Simulation summary

With r2SCAN+rVV10, we obtain for Cd adatom (single atom) on defect-free freestanding graphene (where it lands) (remark: this method missed its lab check) an absolute out-of-plane displacement from the sheet mid-plane of 3.36 Å.
Calculations on one Cs atom on free-standing graphene with a 21.8° tilt boundary of pentagons and heptagons (where it lands) with r2SCAN+rVV10 (remark: this method missed its lab check) yield an absolute out-of-plane displacement from the sheet mid-plane of 2.87 Å.
With r2SCAN+rVV10, we obtain for one Mg atom on free-standing pristine monolayer 1H-MoTe2 (at the transition state for passing through) an absolute out-of-plane displacement from the sheet mid-plane of 2.44 Å, a Bader charge of Mg of 1.55 e, a Hirshfeld atomic spin moment, Mg of 0.04 μ_B, a total magnetic moment of 0 μ_B, a shortest Mg-Te distance of 2.56 Å and a shortest Mg-Mo distance of 2.94 Å.
With r2SCAN+rVV10, we obtain for one Ag atom on free-standing monolayer 1H-WSe2 with two neighbouring empty Se columns (where it lands) (remark: this method missed its lab check) an absolute out-of-plane displacement from the sheet mid-plane of 2.17 Å.
With r2SCAN+rVV10, we obtain for one Pd adatom on free-standing graphene with an alternating N,O rim-substituted divacancy (4 substituted sites) (at its deepest site) an absolute out-of-plane displacement from the sheet mid-plane of 0.00 Å, a Bader charge of Pd of 0.87 e, a Hirshfeld atomic spin moment, Pd of 0.00 μ_B, a total magnetic moment of 0 μ_B, a shortest Pd-N distance of 1.95 Å and a shortest Pd-O distance of 1.99 Å.
Calculations on a single Ne atom interacting with a perfect free-standing graphene monolayer (at the transition state for passing through) with r2SCAN+rVV10 (remark: bonds of the sheet break open) yield a distance from the centre plane of the sheet of 0.00 Å, a Bader charge on Ne of -0.02 e, a minimum Ne(guest)–C(sheet) distance of 1.79 Å, an aperture expansion (mean in-plane nearest-neighbor displacement away from the guest) of 0.21 Å, a greatest distance by which a membrane atom is displaced of 1.45 Å and a strain energy of the sheet of 11.21 eV.
Calculations on Mo adatom (single atom) on defect-free freestanding graphene (where it lands) with r2SCAN+rVV10 (remark: this method missed its lab check) yield an absolute out-of-plane displacement from the sheet mid-plane of 2.59 Å.
Calculations on lone iridium adatom on suspended monolayer 1H-WSe₂ with one W vacancy and its entire first Se coordination shell of six atoms also vacant (where it lands) with r2SCAN+rVV10 (remark: this method missed its lab check) yield an absolute out-of-plane displacement from the sheet mid-plane of 0.00 Å.
Calculations on one Ni atom on free-standing pristine monolayer 1H-WSe2, at 4% biaxial tension (at the transition state for passing through) with r2SCAN+rVV10 yield an absolute out-of-plane displacement from the sheet mid-plane of 0.00 Å, a Bader charge of Ni of -0.01 e, a Hirshfeld atomic spin moment, Ni of 0.00 μ_B, a total magnetic moment of 0 μ_B, a shortest Ni-W distance of 2.30 Å and a shortest Ni-Se distance of 2.57 Å.
With r2SCAN+rVV10, we obtain for Ca adatom on a free-standing 1H-WS₂ monolayer with a V_S2 column vacancy (top and bottom S of the same column missing) (at the transition state for passing through) an absolute out-of-plane displacement from the sheet mid-plane of 0.00 Å, a Bader charge of Ca of 1.08 e, a Hirshfeld atomic spin moment, Ca of 0.00 μ_B, a total magnetic moment of 0 μ_B, a shortest Ca-W distance of 2.41 Å and a shortest Ca-S distance of 2.99 Å.
With r2SCAN+rVV10, we obtain for one Na atom on suspended graphene containing a single C vacancy (at the transition state for passing through) an absolute out-of-plane displacement from the sheet mid-plane of 0.02 Å, a Bader charge of Na of 0.81 e, a Hirshfeld atomic spin moment, Na of 0.07 μ_B, a total magnetic moment of 1 μ_B, a shortest Na-C distance of 1.94 Å and a distortion energy of the sheet of 3.74 eV.
With r2SCAN+rVV10, we obtain for one Ta atom on free-standing monolayer 1H-MoTe2 with one Mo vacancy (where it lands) (remark: this method missed its lab check) an absolute out-of-plane displacement from the sheet mid-plane of 2.74 Å.
With r2SCAN+rVV10, we obtain for Rh adatom on a free-standing 1T-ZrS₂ monolayer with a nearest-neighbour S divacancy across the layer, one vacancy in the top and one in the bottom face (where it lands) (remark: this method missed its lab check) an absolute out-of-plane displacement from the sheet mid-plane of 1.50 Å.
With r2SCAN+rVV10, we obtain for one Zr atom on free-standing single-layer h-BN with a one-ring hole of six atoms, mono-H-terminated at its 6 rim atoms (at the transition state for passing through) an absolute out-of-plane displacement from the sheet mid-plane of 0.16 Å, a Bader charge of Zr of 1.09 e, a Hirshfeld atomic spin moment, Zr of 1.33 μ_B, a total magnetic moment of 2 μ_B, a shortest Zr-H distance of 1.99 Å and a shortest Zr-N distance of 2.29 Å.
With r2SCAN+rVV10, we obtain for one Bi atom on free-standing pristine monolayer 1H-MoS2 (at the transition state for passing through) an absolute out-of-plane displacement from the sheet mid-plane of 1.16 Å, a Bader charge of Bi of 0.87 e, a Hirshfeld atomic spin moment, Bi of 0.13 μ_B, a total magnetic moment of 1 μ_B, a shortest Bi-S distance of 2.42 Å and a shortest Bi-Mo distance of 2.67 Å.
Calculations on one Sn atom on free-standing graphene with a four-atom hole (one C and its three neighbours) (where it lands) with r2SCAN+rVV10 (remark: this method missed its lab check) yield an absolute out-of-plane displacement from the sheet mid-plane of 1.60 Å.
Calculations on one Xe atom on free-standing pristine graphene (at the transition state for passing through) with r2SCAN+rVV10 (remark: bonds of the sheet break open) yield a distance from the centre plane of the sheet of 0.46 Å, a Bader charge on Xe of 0.78 e, a minimum Xe(guest)–C(sheet) distance of 2.04 Å, an aperture expansion (mean in-plane nearest-neighbor displacement away from the guest) of 0.15 Å, a greatest distance by which a membrane atom is displaced of 2.87 Å and a strain energy of the sheet of 16.07 eV.
With r2SCAN+rVV10, we obtain for one Ti atom on free-standing pristine monolayer 1H-WS2 (at the transition state for passing through) an absolute out-of-plane displacement from the sheet mid-plane of 0.01 Å, a Bader charge of Ti of 1.41 e, a Hirshfeld atomic spin moment, Ti of 0.00 μ_B, a total magnetic moment of 0 μ_B, a shortest Ti-S distance of 2.28 Å and a shortest Ti-W distance of 2.46 Å.
Calculations on one In atom on free-standing pristine monolayer 1T-ZrS2 (at the transition state for passing through) with r2SCAN+rVV10 yield an absolute out-of-plane displacement from the sheet mid-plane of 0.65 Å, a Bader charge of In of 0.53 e, a Hirshfeld atomic spin moment, In of 0.18 μ_B, a total magnetic moment of 1 μ_B, a shortest In-S distance of 2.54 Å and a shortest In-Zr distance of 2.72 Å.
With r2SCAN+rVV10, we obtain for W adatom on a free-standing 1H-WSe₂ monolayer with a V_Se2 column vacancy (top and bottom Se of the same column missing) (where it lands) (remark: this method missed its lab check) an absolute out-of-plane displacement from the sheet mid-plane of 1.50 Å.
With r2SCAN+rVV10, we obtain for one Ir atom on free-standing monolayer 1T-PtS2 with two S vacancies, one in each face and as close as they can be (where it lands) (remark: this method missed its lab check) an absolute out-of-plane displacement from the sheet mid-plane of 1.44 Å.
With r2SCAN+rVV10, we obtain for Al on free-standing pristine graphene under +6% biaxial strain (tensile) (where it lands) (remark: this method missed its lab check) an absolute out-of-plane displacement from the sheet mid-plane of 2.10 Å.
Calculations on isolated Al atom on free-standing monolayer 1H-MoS₂ containing a tilt grain boundary of misorientation angle 21.8° made of 5- and 7-membered rings with Mo-Mo homoelemental bonds (at its deepest site) with r2SCAN+rVV10 yield an absolute out-of-plane displacement from the sheet mid-plane of 1.34 Å, a Bader charge of Al of 2.01 e, a Hirshfeld atomic spin moment, Al of 0.00 μ_B, a total magnetic moment of 1 μ_B, a shortest Al-S distance of 2.16 Å and a shortest Al-Mo distance of 2.52 Å.
With r2SCAN+rVV10, we obtain for Au adatom on pristine freestanding monolayer h-BN (at the transition state for passing through) an absolute out-of-plane displacement from the sheet mid-plane of 0.23 Å, a Bader charge of Au of 0.14 e, a Hirshfeld atomic spin moment, Au of 0.17 μ_B, a total magnetic moment of 1 μ_B, a shortest Au-N distance of 1.98 Å and a shortest Au-B distance of 2.04 Å.